First-principles data

monoclinic CuNi3I8 (C2/m, #12), ultrathin sheet, 2 layers
functional: DFT-LDA
DOS near EF (about ±0.2 eV): 0.709 states/eV per atom
spin polarisation near the Fermi level: 33.47 %
highest spin magnetic moment among all atomic sites: 1.061 Bohr magnetons

orthorhombic MgZr2O5 (Cmcm, #63), (001) surface, 15.6 Å film
functional: HSE06@PBE
electron affinity (EA): 1.28 eV